- tetragonal AgAlCu2 in P4/mmm: GGA-PBEsol B_0 137 GPa
- triclinic AsPS8Sc2 in P1: rVV10 B_0 25 GPa
- tetragonal CdGeS4Zn in I-4: GGA-PBEsol B_0 41 GPa
- orthorhombic AuBaLaTe3 in Cmcm: MACE-MPA-0 (machine-learned potential) B_0 31 GPa